Simulation summary

| compound | case | functional | remark | thermochemical threshold energy at 0 K [eV] |
|---|---|---|---|---|
| NH2⁺ + SnH + 2e⁻ fragmentation channel of gas-phase SnH(NH2) under electron impact | - | r²SCAN-D4//ωB97X-D3(BJ) | not checked against measurements | 14.16 |
| gas-phase electron-impact dissociative ionization MoCl3Br2 + e⁻ → Br⁺ + MoCl3Br + 2e⁻ | - | CCSD(T)//ωB97X-D3(BJ) | not checked against measurements; some of this molecule's thresholds have a large triples correction | 12.94 |
| gas-phase dissociative electron attachment e⁻ + TiCl2(OtBu) → TiCl2 + OtBu⁻ | - | r²SCAN-D4//ωB97X-D3(BJ) | not checked against measurements | 3.03 |
| gas-phase dissociative electron attachment e⁻ + Si(allyl)(OMe)3 → Si(allyl)(OMe)2⁻ (rearranged) + OCH3 | - | r²SCAN-D4//ωB97X-D3(BJ) | not checked against measurements | 3.67 |
| gas-phase dissociative ionization e⁻ + SiMe2(NC4H8) → SiMe(NC4H8)⁺ + CH3 + 2 e⁻ | ligand: pyrrolidino | PBE0-D3(BJ)//ωB97X-D3(BJ) | not checked against measurements | 9.43 |
| gas-phase dissociative ionization e⁻ + SiMe(vinyl) → SiMe⁺ + C2H3 + 2 e⁻ | - | r²SCAN-D4//ωB97X-D3(BJ) | not checked against measurements | 10.56 |
| gas-phase dissociative electron attachment e⁻ + SeMe(SH) → SeMe + SH⁻ | - | B2GP-PLYP-D3(BJ)//ωB97X-D3(BJ) | not checked against measurements | 0.16 |
| electron-induced heterolytic dissociation TiCl4(CO) → TiCl4⁻ + CO⁺ in the gas phase | - | r²SCAN-D4//ωB97X-D3(BJ) | not checked against measurements | 11.41 |
| dissociative electron attachment to gas-phase MoF5(NH2) yielding MoF4(NH2)⁻ + F | - | B2GP-PLYP-D3(BJ)//ωB97X-D3(BJ) | not checked against measurements | 0.83 |
| gas-phase dissociative ionization e⁻ + GeHEt → GeH⁺ + C2H5 + 2 e⁻ | - | CCSD(T)//ωB97X-D3(BJ) | not checked against measurements | 10.31 |
| polar dissociation of an isolated NH2 molecule to NH⁺ and H⁻ by electron impact | - | CCSD(T)//ωB97X-D3(BJ) | not checked against measurements; a ground state's spin is unsure; spin-contaminated | 16.70 |
| gas-phase dissociative ionization e⁻ + GeCl(NMe2)2 → GeCl(NMe2) + NMe2⁺ + 2 e⁻ | - | PBE0-D3(BJ)//ωB97X-D3(BJ) | not checked against measurements; a ground state's spin is unsure; the ion is taken intact, though it has a lower isomer | 9.61 |
| gas-phase EI fragmentation SeBr(NH2) + e⁻ → [Se(NH2)]⁺ + Br + 2e⁻ | - | CCSD(T)//ωB97X-D3(BJ) | not checked against measurements | 10.55 |
| gas-phase dissociative electron attachment e⁻ + InF3(NHMe2) → InF2(NHMe2)⁻ + F | - | r²SCAN-D4//ωB97X-D3(BJ) | not checked against measurements | 2.44 |
| the gas-phase dissociative ionization e⁻ + ZnH(SMe) → Zn(SMe) + H⁺ + 2 e⁻ | - | CCSD(T)//ωB97X-D3(BJ) | not checked against measurements | 16.95 |
| gas-phase dissociative ionization e⁻ + BMe2F → BMe2 + F⁺ + 2 e⁻ | - | PBE0-D3(BJ)//ωB97X-D3(BJ) | not checked against measurements | 24.54 |
| the gas-phase dissociative ionization e⁻ + TaCl4(OMe) → TaCl3(OMe) + Cl⁺ + 2 e⁻ | - | B2GP-PLYP-D3(BJ)//ωB97X-D3(BJ) | not checked against measurements | 16.90 |
| gas-phase dissociative electron attachment e⁻ + Rh(acac)(CO) → Rh(CO)⁻ + acac | acac: acetylacetonato | r²SCAN-D4//ωB97X-D3(BJ) | not checked against measurements | 2.28 |
| gas-phase ion-pair formation e⁻ + Co(iPr-amd) → Co⁻ + iPr-amd⁺ (rearranged) + e⁻ | iPr-amd: N,N'-diisopropylacetamidinato | ωB97M-V//ωB97X-D3(BJ) | not checked against measurements | 7.78 |
| gas-phase dissociative electron attachment e⁻ + TiCpBr2 → TiBr2 + Cp⁻ | - | B2GP-PLYP-D3(BJ)//ωB97X-D3(BJ) | not checked against measurements | 2.31 |
| gas-phase dissociative electron attachment e⁻ + SiH2(iPr) → SiH(iPr)⁻ + H | - | ωB97M-V//ωB97X-D3(BJ) | not checked against measurements | 2.01 |
| gas-phase dissociative ionization e⁻ + InMe2(dmae) → InMe(dmae)⁺ + CH3 + 2 e⁻ | dmae: 2-dimethylaminoethoxo | B2GP-PLYP-D3(BJ)//ωB97X-D3(BJ) | not checked against measurements | 8.12 |
| reaction SiCl2(NH2)(g) + e⁻ → SiCl2⁺(g) + NH2⁻(g) + e⁻ | - | r²SCAN-D4//ωB97X-D3(BJ) | not checked against measurements | 11.68 |
| gas-phase dissociative electron attachment e⁻ + ZnEt(NEt2) → ZnEt⁻ + NEt2 | - | PBE0-D3(BJ)//ωB97X-D3(BJ) | not checked against measurements | 2.15 |
| gas-phase dissociative ionization e⁻ + Ir(iPr-amd)(CO)2 → Ir(CO)2⁺ + iPr-amd + 2 e⁻ | iPr-amd: N,N'-diisopropylacetamidinato | B2GP-PLYP-D3(BJ)//ωB97X-D3(BJ) | not checked against measurements; a ground state's spin is unsure | 13.41 |
| gas-phase ion-pair formation e⁻ + InMe(SiMe3) → In(SiMe3)⁺ + CH3⁻ + e⁻ | - | B2GP-PLYP-D3(BJ)//ωB97X-D3(BJ) | not checked against measurements | 7.63 |
| gas-phase dissociative electron attachment e⁻ + Si(OH)(OtBu)2 → Si(OtBu)2 + OH⁻ | - | B2GP-PLYP-D3(BJ)//ωB97X-D3(BJ) | not checked against measurements | 1.71 |
| gas-phase dissociative ionization e⁻ + InMe3(PMe3) → InMe2(PMe3) + CH3⁺ + 2 e⁻ | - | ωB97M-V//ωB97X-D3(BJ) | not checked against measurements | 12.57 |
| dissociative electron attachment to gas-phase AsH(SiH3) yielding As(SiH3)⁻ + H | - | CCSD(T)//ωB97X-D3(BJ) | not checked against measurements | 1.32 |
| the gas-phase dissociative electron attachment e⁻ + W(O)Me → WMe⁻ + O | - | PBE0-D3(BJ)//ωB97X-D3(BJ) | not checked against measurements | 6.45 |
| polar dissociation of an isolated IrO2F molecule to IrOF⁺ and O⁻ by electron impact | - | PBE0-D3(BJ)//ωB97X-D3(BJ) | not checked against measurements | 13.46 |
| gas-phase ion-pair formation e⁻ + Si(CH2Ph)F3 → SiF3⁻ + CH2Ph⁺ + e⁻ | - | PBE0-D3(BJ)//ωB97X-D3(BJ) | not checked against measurements | 8.57 |